Calculated properties

With r²SCAN, we obtain for AuC2PTa4 (P-6m2, #187) a Re(ε) at 633 nm of -0.21 and an imaginary part of the dielectric constant at a wavelength of 633 nm of 21.

With r²SCAN, we obtain for recoil-free γ-ray resonance absorption by antimony-121 in Rh2SbSn (Pmc21, #26) a Sb isomer shift relative to InSb of 1.37 mm/s, an antimony nuclear quadrupole coupling e²Qq of 4.27 mm/s, an electric field gradient Vzz at Sb of -9.75 ×10²¹ V/m² and a η of the EFG at Sb of 0.90.

Calculations on MnCo2Zn (Imm2) with r²SCAN yield a volume-normalised absorption cross-section of a small spherical particle in water over 400–700 nm of 15 μm²/μm³ and a volume-normalised absorption cross-section of a small spherical particle in water over 700–1350 nm of 6.6 μm²/μm³.

With r²SCAN, we obtain for NNpOsP (P4/nmm, #129) a density of electronic states at εF of 0.56 per eV per atom.

Calculations on KS2 (I-42d) with r²SCAN+rVV10 shifted to the HSE06 gap yield an index of refraction at 589 nm for light polarized perpendicular to the c-axis of 2.14 and a refractive index along the c axis at 589 nm of 1.90.

Calculations on Bi2LaRh (P4/nmm, #129) with r²SCAN yield an average spin moment ms per Rh site including the moments it induces of 0.49 Bohr magnetons.

Calculations on Al3MnPt4Y2 (P-4m2, #115) with r²SCAN yield a ⟨q_Bader⟩(Y) of 1.82 e, a ⟨q_Bader⟩(Mn) of 0.68 e, a ⟨q_Bader⟩(Pt) of -2.46 e and a ⟨q_Bader⟩(Al) of 1.84 e.

Calculations on Y4Ni3Ga16 (P4/mmm) with r²SCAN yield a Re(ε) at 633 nm of 1.0 and an imaginary part of the dielectric constant at a wavelength of 633 nm of 31.